Crystal, Space group, Case, Method, Remark, Result
monoclinic Ag3ScAs2O7N, Cm, dopants far apart, optPBE-vdW, doubtful: it includes the strain energy of another functional's geometry, E(pair) − E(isolated defects) -0.542 eV
orthorhombic TaHf3SiGe, Aem2, -, DFT-PBEsol, -, E_f -0.69 eV/atom